Simulation summary

r2SCAN+D3(BJ) gives a two-dimensional structure of cuprous telluride in Cmcm (number of layers: 1) a formation energy of 0.14 eV per atom.
hybrid DFT (HSE06) gives a (101)-oriented slab of RuIrCu (approx. thickness 10 Å, Ag instead of the outermost Cu) a work function of 4.53 eV.
HSE12 predicts that Mn substituting for In in InSnBr3 in R3c (1 in 6) has a calculated widest gap near the Fermi level of 1.659 eV, a calculated gap between filled and empty levels of 0.022 eV, a net spin moment of the cell of 4 μB and a largest spin moment on one atom of 4.646 μB.
SG4 predicts that the (110) surface of Ti₃MoCu₂ in P4/mmm (8.9 Å thick film) (remark: doubtful: it includes the strain energy of another functional's geometry) has a surface energy of 2.20 J/m².
rev-vdW-DF2 predicts that an As-on-Se substitution in W₂SSeTe₂ in P3m1 (sublattice concentration 1/4) has a calculated gap between filled and empty levels of 0.000 eV.
optB88-vdW gives Ni₃Cu₂Al in P-3 a density of states within about 0.4 eV of the Fermi level of 0.873 states/eV per atom.
hybrid DFT (HSE06) gives a Ga-on-Ge substitution in Ti₂GeO₆ in C2/c (sublattice concentration 1/4) a calculated widest gap near the Fermi level of 4.788 eV, a calculated gap between filled and empty levels of 0.350 eV, a net spin moment of the cell of 1 μB and a largest spin moment on one atom of 0.290 μB.
DFT (r2SCAN) predicts that TaPd in P4/nmm has a calculated band gap of 0.00 eV.
DFT (r2SCAN) predicts that a neutral vacancy on the Zn sublattice (site 1 of 4) in Zn₆S₅Te in R3 (supercell size: 24 atoms) (remark: doubtful: the moment doesn't fit the electron count, so bands are partly filled on this k-mesh) has a net spin moment of the cell of 1.745 μB and a largest spin moment on one atom of 0.374 μB.
PET-OMat-S (machine-learned potential) gives Al substituting for B in BSi2P in I-42d (1 in 10) a substitution energy of 1.85 eV.
DFT (r2SCAN) gives PdCuIn₄ in I422 a volume of 19.9 Å³ per atom.
N12 gives neutral P on the Ga site (next to 3 As and 1 P) in Ga₃PAsSb in P3m1 (supercell size: 36 atoms) a calculated gap between filled and empty levels of 0.000 eV.
Experimentally, undoped SnS2 (hexagonal, P-3m1) has a band gap of 2.3 eV. hybrid DFT (HSE06) gives a Li-on-Sn substitution in 2H-tin(IV) sulfide (25% Li doping) a calculated widest gap near the Fermi level of 1.056 eV and a calculated gap between filled and empty levels of 0.000 eV.
r2SCAN+rVV10 predicts that SnPbCd₂Br₄I₄ in P-1 has a volume of 35.4 Å³ per atom.
DFT (PBEsol) predicts that a neutral vacancy on the Cu sublattice (3-fold site) in YScCu in P31m (27-atom simulation cell, with respect to the elemental phases) has a formation energy of 1.08 eV.
SG4 gives Hg substituting for Cd in Mg2CdZnS4 in I-42m (1 in 5) a substitution energy of 0.86 eV.